{"compound": "LaLuO3", "space_group": "Pnma", "system": "(001) surface, 8.7 Å film", "method": "PBE+D3(BJ)", "ionization potential [eV]": 4.98}
{"compound": "InGaSSe", "space_group": "R3m", "system": "sheet, 2 layers", "method": "LDA", "remark": "doubtful", "ionization potential [eV]": 6.32}
{"compound": "Ga2AlAsSb2", "system": "thin film exposing the (010) face, t_film ≈ 9 Å, surface ∥ parent {100}_tet, P replacing the outermost As", "method": "PBE", "CBM depth below vacuum [eV]": 4.03}
{"compound": "L12 MnPt3", "space_group": "Pm-3m", "system": "(111) surface, 6.8 Å film", "method": "PBE", "surface energy γ [J m-2]": 1.67}
{"compound": "GeSe2", "system": "neutral missing Ge atom in a sheet, 36-atom simulation cell, Se-rich chemical potentials", "method": "PET-MAD-S 1.6 (machine-learned potential)", "E_f [eV]": 2.14}
{"compound": "intermetallic AgAl", "space_group": "P3m1", "method": "PBE+D3(BJ)", "density of states N(E) averaged over approximately EF ± 0.4 eV [states/eV per atom]": 0.309}
{"compound": "TaNbAsP(1 0 0) surface", "space_group": "Imm2", "system": "slab thickness = 10.1 Å", "method": "r2SCAN", "theoretical VBM–CBM gap [eV]": 0.00}
{"compound": "indium gallium zinc oxide (InGaZnO4)", "space_group": "R3m", "method": "LDA", "remark": "doubtful: it includes the strain energy of another functional's geometry", "formation energy per atom [eV per atom]": -1.96}
{"compound": "Zr3SnSi4S2O14", "space_group": "Pm", "method": "LDA", "atomic volume [A^3/atom]": 12.1}
{"compound": "potassium manganese sulfide (KMnS2)", "space_group": "C2/c", "system": "(0 0 1) facet, slab thickness = 9.7 Å", "method": "LDA", "net magnetization [μB per atom]": 0.62}
{"compound": "Zn2TeS", "space_group": "P-4m2", "method": "Stillinger-Weber (force field)", "atomic volume [A^3/atom]": 24.2}
{"compound": "intermetallic NbRuCuAl", "space_group": "Pmmm", "system": "neutral missing Cu atom, 32-atom supercell, referenced to the pure elements", "method": "r2SCAN", "E_f [eV]": 0.87}
{"compound": "intermetallic GdPt3(1 1 1) surface", "space_group": "Pm-3m", "system": "slab thickness = 9.4 Å", "method": "PBEsol", "density of states N(E) averaged over approximately EF ± 0.2 eV [states/eV per atom]": 0.920, "spin polarization near EF [%]": -1.09, "maximum local spin moment [μ_B]": 6.930}
{"compound": "Al3P2As", "space_group": "P3m1", "system": "(11-20) surface, 7.8 Å film", "method": "LDA", "ionization potential [eV]": 5.78}
{"compound": "niobium phosphide (NbP)", "space_group": "P-6m2", "system": "neutral Nb self-interstitial, 36-atom simulation cell, P-rich chemical potentials", "method": "PBEsol", "E_f [eV]": 7.25}
{"compound": "yttrium scandium aluminum oxide (Y2ScAlO6)", "space_group": "P-6m2", "system": "neutral missing O atom (next to 3 Sc), 30-atom supercell, referenced to the pure elements", "method": "LDA", "remark": "doubtful: it includes the strain energy of another functional's geometry", "E_f [eV]": 6.84}
{"compound": "Cs2FI(11-20) surface", "space_group": "R-3m", "system": "slab thickness = 7.2 Å", "method": "PBE", "ionization potential [eV]": 4.92}
{"compound": "zirconium titanium telluride (ZrTiTe4)", "space_group": "P2/m", "method": "LDA", "remark": "doubtful: it includes the strain energy of another functional's geometry", "formation energy per atom [eV per atom]": -0.80}
{"compound": "Ga3Al3As2PSb3(10-10) surface", "space_group": "P31m", "system": "slab thickness = 18.8 Å", "method": "PBEsol+D3", "remark": "doubtful: it includes the strain energy of another functional's geometry", "surface energy γ [J m-2]": 0.67}
{"compound": "InAl4P3As2", "space_group": "Cm", "system": "neutral H interstitial, periodic cell with 30 atoms", "method": "PBE", "maximum change in position of a host atom [Å]": 1.059}
{"compound": "intermetallic Hf4AuAgAl6", "space_group": "C2/m", "system": "neutral Au on the Hf site (next to 2 Ag, 9 Al, 1 Au and 4 Hf), periodic cell with 36 atoms", "method": "PBEsol", "density of states N(E) averaged over approximately EF ± 0.4 eV [states/eV per atom]": 0.560}
{"compound": "tantalum tungsten nitride (TaWN2)", "space_group": "P-6m2", "system": "(11-20) facet, slab thickness = 4.4 Å", "method": "PBE", "workfunction [eV]": 4.04}
{"compound": "SnGe5Si2", "space_group": "P3m1", "method": "PBEsol", "density of states N(E) averaged over approximately EF ± 0.4 eV [states/eV per atom]": 0.095}
{"compound": "RbAuIBr2", "space_group": "P-1", "system": "neutral missing Br atom (4-fold site), 30-atom supercell, referenced to the pure elements", "method": "r2SCAN", "E_f [eV]": 1.37}
{"compound": "cubic SrTiO3", "space_group": "Pm-3m", "system": "Nb substituting for Ti, 1 in 8", "method": "PBE", "remark": "doubtful", "total magnetic moment per cell [μ_B]": 0.013, "maximum local spin moment [μ_B]": 0.002}
{"compound": "intermetallic La3Sc(1 0 0) surface", "space_group": "Imm2", "system": "slab thickness = 3.6 Å", "method": "PBEsol", "workfunction [eV]": 2.74}
{"compound": "rock-salt ScN", "space_group": "Fm-3m", "system": "(001) surface, 13.6 Å film", "method": "PBE", "CBM depth below vacuum [eV]": 3.56}
{"compound": "PbGeO2", "space_group": "Pc", "system": "2D form, thickness 1 layer", "method": "rev-vdW-DF2", "mean distance to the closest neighbouring atom [Å]": 2.002, "vertical height h between the lowest and highest atoms [Å]": 2.792, "unit cell dimension a [Å]": 4.966, "b lattice parameter [Å]": 5.072}
{"compound": "tungsten titanium carbide (WTiC2)", "space_group": "R-3m", "system": "(10-10) facet, slab thickness = 4.4 Å", "method": "r2SCAN", "density of states N(E) averaged over approximately EF ± 0.2 eV [states/eV per atom]": 0.382}
{"compound": "intermetallic VCo2Sn", "space_group": "Fm-3m", "system": "Al substituting for Sn, on 1 of 8 sublattice sites", "method": "PBE", "remark": "doubtful: the average over energy may be far from the value at the Fermi level itself, and can even change the other way", "spin polarization near EF [%]": 53.28}
{"compound": "tantalum molybdenum nitride (TaMoN2)", "space_group": "Pmm2", "system": "O substituting for N (next to 2 Mo and 4 Ta), O doping level: 25%", "method": "LDA", "density of states N(E) averaged over approximately EF ± 0.4 eV [states/eV per atom]": 0.488}
{"compound": "wolframite-type MnMoO4", "system": "In substituting for Mn, on 1 of 4 sublattice sites", "method": "vdW-DF-C09", "remark": "not the ground state; doubtful: it includes the strain energy of another functional's geometry", "energy of substitution [eV]": 0.70}